1. hexagonal scandium zinc aluminum germanide (Sc3ZnAl3Ge2) in P-62m, No. 189: DFT-r2SCAN nearest neighbours (Zn–Al) 2.58 Å, nearest neighbours (Al–Ge) 2.62 Å, nearest neighbours (Sc–Zn) 2.72 Å
2. monoclinic cesium barium indium bromide (Cs2BaIn2Br6) in C2/m, No. 12: r2SCAN+rVV10 electron effective mass 0.91 m_e